TaV2Ti2Si10 (space group #139) / MACE-MPA-0 (machine-learned potential) / lowest optical phonon at the zone centre (negative if imaginary) 72.58 cm⁻¹
La3Ni2S6 (space group #139) / PBEsol / lowest optical phonon at the zone centre (negative if imaginary) 50.00 cm⁻¹
NaGaO2 (space group P63/mmc) / PBEsol / lowest optical phonon at the zone centre (negative if imaginary) -147.5 cm⁻¹
CuTiF6 (space group I4/m) / PBEsol / lowest optical phonon at the zone centre (negative if imaginary) -26.19 cm⁻¹
BeSnPAs (space group #24) / PET-OMat-S (machine-learned potential) / lowest optical phonon at the zone centre (negative if imaginary) 89.82 cm⁻¹
Cu3BS4 (space group I-42m) / PET-OMat-S (machine-learned potential) / lowest optical phonon at the zone centre (negative if imaginary) 91.26 cm⁻¹
Ta2MnRu3 (space group P4/mmm) / PET-OMat-S (machine-learned potential) / lowest optical phonon at the zone centre (negative if imaginary) 79.61 cm⁻¹
Ru4CoNi3 (space group #44) / PET-OMat-S (machine-learned potential) / lowest optical phonon at the zone centre (negative if imaginary) 110.3 cm⁻¹
C4H3BrN2 (space group #14), at 2 GPa / rVV10 / lowest optical phonon at the zone centre (negative if imaginary) 29.32 cm⁻¹
ordered TiSnS2.5Se1.5 (space group #156) / PET-OMat-S+D3(BJ) (machine-learned potential) / lowest optical phonon at the zone centre (negative if imaginary) 17.45 cm⁻¹
Ti4MoGa (space group P4/mcc) / MACE-MPA-0 (machine-learned potential) / lowest optical phonon at the zone centre (negative if imaginary) 67.90 cm⁻¹
ordered In0.8Ga0.2Sb0.4As0.6 (space group #8) / PET-OMAD-S (machine-learned potential) / lowest optical phonon at the zone centre (negative if imaginary) 38.04 cm⁻¹
Ca2SnTe3 (space group #164) / PBEsol / lowest optical phonon at the zone centre (negative if imaginary) 59.68 cm⁻¹
Sc3PtMn2 (space group #123) / HSE06 / lowest optical phonon at the zone centre (negative if imaginary) 85.52 cm⁻¹
ordered In0.75Ga0.25P (space group #38), +2.25% biaxial strain in the (001) plane, other dimensions held / r2SCAN / lowest optical phonon at the zone centre (negative if imaginary) 58.57 cm⁻¹
ordered Hf0.5Ti0.5Zr2Sn2 (space group #83) / PET-OMat-S (machine-learned potential) / lowest optical phonon at the zone centre (negative if imaginary) 73.13 cm⁻¹